Calculated properties

| Compound | Space group | Case | Method | Result |
|---|---|---|---|---|
| B2NP | P3m1 | - | MACE-MPA-0 (machine-learned potential) | G_H 91.59 GPa; Young's modulus E in the Hill approximation 236.3 GPa; c11 278.7 GPa; c12 108.9 GPa; c13 120.5 GPa; c33 483.8 GPa |
| PbSnBr6 | P312 | - | rev-vdW-DF2 | G_H 2.57 GPa; Young's modulus E in the Hill approximation 7.04 GPa; c11 17.24 GPa; c12 9.72 GPa; c13 2.61 GPa |
| Cd2AsI | P3m1 | - | PET-OMAD-S+D3(BJ) (machine-learned potential) | G_H 8.57 GPa; Young's modulus E in the Hill approximation 23.59 GPa; c11 69.82 GPa; c12 42.07 GPa; c13 9.73 GPa; c33 44.51 GPa |
| La2Hf2O7 | Cmc2_1 | - | SevenNet-l3i5 (machine-learned potential) | G_H 55.91 GPa; Young's modulus E in the Hill approximation 143.9 GPa; ν_H 0.287; v_L (polycrystal) 4.959 km/s; speed of sound (shear waves, polycrystal) 2.710 km/s; Debye temperature Θ_D from the average sound velocity 366.4 K |
| Cu3Au-type PtCu3 | - | with the lattice vectors of PtNi3 | SevenNet-l3i5 (machine-learned potential) | G_H 72.25 GPa; Young's modulus E in the Hill approximation 198.0 GPa; c11 306.4 GPa; c12 227.7 GPa; c44 108.4 GPa; ν_H 0.370 |
| Hf5ZrN6 | P2/m | - | PET-OMat-S (machine-learned potential) | G_H 134.7 GPa; Young's modulus E in the Hill approximation 342.7 GPa; ν_H 0.272; v_L (polycrystal) 5.844 km/s; speed of sound (shear waves, polycrystal) 3.271 km/s; Debye temperature Θ_D from the average sound velocity 477.0 K |
| Pb3Si5 | R3m | - | PET-OMAD-S (machine-learned potential) | G_H 25.25 GPa; Young's modulus E in the Hill approximation 65.44 GPa; c11 92.06 GPa; c12 37.05 GPa; c13 29.79 GPa; c33 103.0 GPa |
| In5GaN6 | P3m1 | - | MACE-MPA-0+D3(BJ) (machine-learned potential) | G_H 54.22 GPa; Young's modulus E in the Hill approximation 142.1 GPa; c11 199.1 GPa; c12 93.12 GPa; c13 80.64 GPa; c33 219.6 GPa |